First-principles data

We ran DFT (r2SCAN) on a Ga atom (bonded to 4 O; 3.61 Å from the defect) at interstitial H (charge -1; as a hydroxyl; nearest metals Zn at 2.4 Å, Zn at 2.5 Å, Zn at 2.6 Å, In at 3.3 Å and Ga at 3.4 Å) in low-density a-InGaZnO4 (ρ = 5.53 g/cm³) (remark: such values missed their lab check; a learned potential made the glass; it may ionize in a larger cell; metals trap two of the electrons, and in HSE06 such forms are almost never as stable as charge +1; includes a lasting rearrangement of the glass) and found that its quadrupole coupling C_Q of ⁷¹Ga is -9.5 MHz and its field-gradient asymmetry η is 0.63.